ScNaTe2 (P-3m1, trigonal) / vdW-DF2 (remark: without LO-TO splitting) / top zone-centre optical mode: 235 cm⁻¹
Ca2Cu2NAs (P-6m2, hexagonal) / PBEsol (remark: without LO-TO splitting) / top zone-centre optical mode: 314 cm⁻¹
Y4Se3O4 (Amm2, orthorhombic) / MACE-MPA-0 (machine-learned potential) (remark: without LO-TO splitting) / top zone-centre optical mode: 471 cm⁻¹
SrGa3Si (I4mm, tetragonal) / PBEsol (remark: without LO-TO splitting) / top zone-centre optical mode: 330 cm⁻¹